{"formula": "monoclinic CrCl3", "case": "ultrathin sheet, 2 monolayers", "xc": "HSE03", "valence band maximum below the vacuum level [eV]": 8.22}